DFT results

trigonal Mn1 Ni7 O16 (space group P-3m1, no. 164) was studied in r2SCAN+U+rVV10, where its modulus of rigidity (G) equals 53 GPa and its tensile modulus equals 131 GPa. Within r2SCAN+rVV10, VGa15Bi8P8 (space group C2) is found to have a modulus of rigidity (G) of 36 GPa and a tensile modulus of 91 GPa. anatase (titanium(IV) oxide) was studied in r2SCAN+U+rVV10, where its modulus of rigidity (G) equals 63 GPa and its tensile modulus equals 170 GPa. Experiment gives TiO2 (rutile, P42/mnm) a Young's modulus of 290 GPa. Experiment gives TiO2 (tetragonal) a shear modulus of 113 GPa (293 K, polycrystal average from single-crystal data). Within r2SCAN, Sc2AsS (space group R-3m) is found to have a modulus of rigidity (G) of 66 GPa and a tensile modulus of 160 GPa.